Calculations on [Zn(C6H5O)(H2O)5]⁺ in aqueous solution (octahedral, singlet, ligand bound by 1 phenolic O; ligand, in any protonation state: phenolate) with B3LYP-D4/C-PCM with no outer waters yield a bond length from Zn to the ligand's phenolic O of 1.983 Å, a distance from Zn to the nearest coordinated water oxygen of 2.150 angstrom and a maximum Zn–O(water) bond length of 2.176 angstrom.

Calculations on substitutional hafnium on the indium site in In3AlAs4 [P-43m] (chemically ordered alloy, growth conditions giving the lowest formation energy, Δμ(Hf) = -1.63 eV, Δμ(In) = 0 eV with respect to elemental Hf and In) with r²SCAN+rVV10 with HSE06 band edges (remark: not checked against measurements) yield a defect formation energy of the +1 charge state for EF at the valence band edge of 0.87 eV and a defect formation energy at mid-gap of 1.39 eV.

With RPBE on rescaled r²SCAN geometries, we obtain for a free-standing [110] nanowire (d = 0.81 nm) of cobalt monosilicide [P213] (30 atoms per unit cell, composition Co15Si15) a maximum magnetic moment per atomic site of 1.33 Bohr magnetons, a minimum atomic magnetic moment m_min (negative when opposite to the largest moment) of -0.31 Bohr magnetons and a sum of local magnetic moments per 30-atom cell of 6.98 Bohr magnetons.

Calculations on the aqueous conversion of [Sb(C4H3O6)(OH)]⁻ (distorted trigonal pyramidal, singlet, ligand bound by 1 alcohol O and 1 carboxyl O, protonated at alcohol O) to [Sb(C4H2O6)(H2O)]⁻ (seesaw, singlet, ligand bound by 2 alcohol O and 1 carboxyl O) (balanced by liquid water; ligand, in any protonation state: L-tartrate) with r²SCAN-D4/SMD//B3LYP-D4 with no outer waters (remark: not checked against measurements) yield a standard Gibbs free energy change at 25 °C of 4.1 kJ/mol.

Calculations on vacancy-trapped fluorine in copper [Fm-3m] (F adjacent to 12 Cu) with RPBE on rescaled r²SCAN geometries (remark: not checked against measurements; it has a very soft mode at the vacancy, so its vibrations are rough) yield an Eb(F–vacancy) for interstitial F (positive = bound, incl. r²SCAN ZPE) of 1.92 eV.

With DFT-r2SCAN, we obtain for cleavage along a (100) plane decorated with H interstitials in molybdenum [Im-3m] (1 H per primitive in-plane unit cell (planar density 10.07 × 10¹⁴ cm⁻²), electrically neutral cell, fracture plane between layers originally 1.58 Å apart) (remark: r2SCAN probably overstates the clean faces' magnetism) a largest magnetic moment on any atom after rigid separation by 2.2 Å of 0.72 Bohr magnetons and a largest magnetic moment on any atom after complete rigid separation of 0.66 Bohr magnetons.

Calculations on MnP-type PdSi [Pnma] (r2SCAN structure, axes b < a < c) with HSE06 + Boltzmann transport with a constant mean free path (remark: the same calculation in r2SCAN missed its lab check) yield a low-field ordinary Hall constant at 295 K for a field applied along the a direction (positive if hole-like) of 0.443 ×10⁻¹⁰ m³/C, a normal Hall coefficient at 295 K (low field along b, negative for n-type conduction) of -3.80 ×10⁻¹⁰ m³/C, a RH (ordinary, B → 0, B ∥ c, T = 295 K, negative if electron-like) of 0.190 ×10⁻¹⁰ m³/C and an ordinary ⟨RH⟩ (295 K, B → 0, orientation average) of -1.06 ×10⁻¹⁰ m³/C.

With HSE06 (partly with r²SCAN force constants) + T-matrix, we obtain for substitutional carbon on the aluminum site in zinc-blende aluminum phosphide [F-43m] (in the q = +1 charge state) (remark: not checked against measurements; the defect's scattering is probably a little low; a weak resonance can come from the cell's size) a frequency of resonant phonon scattering of 6.6 THz.

Calculations on a single F-for-O substitution in an amorphous InGaZnO4 model obtained by cooling at 270 K ps⁻¹ (charge -1, as a fluoride ion, with two electrons trapped near it, with F bonded to Zn at 1.98 Å, In at 2.17 Å) with DFT-r2SCAN (remark: a learned potential made the glass; in a larger cell the conduction band may take its electrons) yield a wavenumber of the highest harmonic normal mode of the defect in a frozen host of 340 cm-1 and a QTAIM charge of that F atom of -0.79 e.

Calculations on the reaction Si-C + H2 → Si-H + H-C of one molecule with one Si-C bond in amorphous hydrogenated silicon carbide (a-SiC:H) containing 42 at.% hydrogen (Si40C44H60 model) (at one 1.97 Å bond picked for a low transition state, with the attacked Si bonded to 3 C and 1 Si, and the leaving C to 2 H and 2 Si at angles of 103°, 110° and 130° to the bond) with r²SCAN+rVV10 (remark: this method missed its lab check on reaction energies; the glass is a bond-switching model) yield a reaction energy relative to the gas-phase molecule and the pristine glass (negative = exothermic) of -0.32 eV.

With CCSD(T)//ωB97X-D3(BJ), we obtain for the gas-phase dissociative electron attachment e⁻ + MeCN → CMe⁻ + N (parent molecule: acetonitrile) (remark: not checked against measurements) a thermodynamic threshold (T = 0 K) of 8.63 eV.

With PBE0-D3(BJ)//ωB97X-D3(BJ), we obtain for the gas-phase ion-pair formation e⁻ + TeCl(SMe) → TeCl⁻ + SMe⁺ + e⁻ (remark: not checked against measurements) a thermodynamic threshold (T = 0 K) of 9.10 eV.

Calculations on a single In adatom on the Ru(0001) surface with RPBE (remark: the same calculation in r2SCAN+rVV10 missed its lab check on barriers) yield an Ea for hopping along the fast-diffusion direction of 0.050 eV.

Calculations on SiHMe3 adsorbed on α-cristobalite SiO2(101) with 4.9 single silanols per nm² (adsorbed without dissociation, 0.61/nm²) with r²SCAN+rVV10 yield a deformation energy of the surface of 0.05 eV, an adsorbate preparation energy of 0.02 eV, an interaction energy of the deformed adsorbate and surface of -0.49 eV and a non-local van der Waals contribution to the adsorption energy of -0.24 eV.

With r²SCAN ΔSCF on r²SCAN+rVV10 geometries, we obtain for an Al atom (bonded to O and 2 C, and to Ni of the surface) of intact adsorbed AlMe2(OiPr) on clean NiAl(110) surface (surface coverage 1.08 nm⁻²) (remark: its lab check passed, but had no case like this; its calibration, in a metal, may not carry over) an Al 2p3/2 core-electron binding energy (CEBE) from EF on a scale anchored to one measured line of 72.43 eV.

With DFT-PBEsol, we obtain for the band of the C-C stretch of CH bonded to two C and Hf (mixed with the bend of CH bonded to two C and Hf; the 2nd highest in wavenumber of 4 such; 2 modes per cell) at the reacting site after the step O-H* + Hf(MeCp)2Me(OMe) → O-Hf(MeCp)2(OMe)* + CH4 on hydroxylated α-Al2O3(0001) surface with 15.3 bridging OH groups per nm² (1.4 nm² surface cell) (remark: the product may have lower forms) an average bond length for the stretching mode of 1.417 angstrom.